LDA run on AgMgSe4Zn2 (P1, no. 1) (remark: doubtful: it includes the strain energy of another functional's geometry) finished: formation energy = -0.55 eV atom⁻¹
r2SCAN run on Mg3ZnAl2P2N8 (P1) finished: formation energy = -1.12 eV atom⁻¹
PET-MAD-S 1.6+D3(BJ) (machine-learned potential) run on AsBrPo (P3m1, no. 156) finished: formation energy = -0.28 eV atom⁻¹
r2SCAN+rVV10 run on Al2CuNi3 (P3m1, no. 156) (remark: doubtful: it includes the strain energy of another functional's geometry) finished: formation energy = -0.17 eV atom⁻¹
HSE06 run on GdKS2 (R-3m) (remark: doubtful: it includes the strain energy of another functional's geometry) finished: formation energy = -2.02 eV atom⁻¹
HSE06 run on BiI6InNa2 (R3, no. 146) finished: formation energy = -0.93 eV atom⁻¹
PBEsol run on BeCdP4SiSn (I-4, no. 82) finished: formation energy = -0.17 eV atom⁻¹
LDA run on C16H8Br2P2O2 (P2_1/c, no. 14) (remark: doubtful: it includes the strain energy of another functional's geometry) finished: formation energy = -0.06 eV atom⁻¹